{"formula": "WCrRh6", "sg": "No. 187", "xc": "r²SCAN", "sizes of spin moments (with spin-orbit coupling, Cr) [μB]": 2.67}
{"formula": "Li2ZnSiSe4", "sg": "No. 7", "xc": "HSE06", "computed band gap [eV]": 3.76}
{"formula": "Ti6CN3", "sg": "No. 11", "xc": "r²SCAN", "absorption of a small sphere in water (400 to 700 nm) [μm²/μm³]": 15, "absorption of a small sphere in water (700 to 1350 nm) [μm²/μm³]": 5.0}
{"formula": "TlSeO2F", "sg": "P21/m", "xc": "r²SCAN+rVV10", "hole density of states mass [m_e]": 3.2, "effective density of valence states at 300 K [per cm³]": 1.4e+20, "distance to the next valence band [eV]": 0.00}
{"formula": "YCoSiN", "sg": "No. 129", "xc": "r²SCAN", "electrons per atom (filled shells, Y 4d)": 1.7, "band centre from the Fermi level (filled shells, Y 4d) [eV]": -3.69, "electrons per atom (filled shells, Co 3d)": 8.0, "band centre from the Fermi level (filled shells, Co 3d) [eV]": -1.93, "electrons per atom (filled shells, Si 3p)": 2.5, "band centre from the Fermi level (filled shells, Si 3p) [eV]": -4.12}
{"formula": "Ba3Nb2MoO9", "sg": "No. 164", "xc": "r²SCAN+U", "electrons per atom (filled shells, O 2p)": 5.0, "band centre from the Fermi level (filled shells, O 2p) [eV]": -5.41}
{"formula": "C5H8O5Zn", "sg": "P21/c", "xc": "r²SCAN+rVV10", "electron mass within layers [m_e]": 18, "electron density of states mass [m_e]": 10, "effective density of conduction states at 300 K [per cm³]": 8.1e+20, "distance to the next conduction band [eV]": 0.00, "hole mass [m_e]": 11, "hole mass within layers [m_e]": 10}
{"formula": "Mn2RhPt9", "sg": "No. 123", "xc": "r²SCAN", "volume [Å³/atom]": 15.0}